crystal & case & theory & remark & energetically favoured charge state with E$_{F}$ at the top of the In$_{0.5}$Ga$_{0.5}$As valence band [e] & stable charge state at the CBM of In$_{0.5}$Ga$_{0.5}$As [e] \\
\hline
dangling bond on an As atom back-bonded to one As, one Ga and one In, near the interface between Al$_{2}$O$_{3}$ and In$_{0.5}$Ga$_{0.5}$As(001) terminated by As & 0.9 Å into the In$_{0.5}$Ga$_{0.5}$As from its upper (001) interface with Al$_{2}$O$_{3}$, arsenic-terminated (interface 1) & hybrid DFT (HSE06) & one site in one model; shallow levels aren't counted; the carrier is trapped on other atoms nearby & 0.00 & -1 \\